- Ga1 In1 P1 Sb1 (Pmn2<sub>1</sub>): SCAN+rVV10 (remark: doubtful: it includes the strain energy of another functional's geometry) formation energy per atom -0.18 eV/atom